First-principles data

## isolated F adatom on single-layer hexagonal BN
r²SCAN+rVV10 results
d_min(adatom–B) at the lowest-energy adsorption site: 1.43 Å
height above the topmost atom of the clean surface at the most stable adsorption site: 2.05 Å
Bader charge at the lowest-energy site: -0.84 e
unsigned Hirshfeld spin moment of the adatom in its ground-state adsorption site: 0.04 μ_B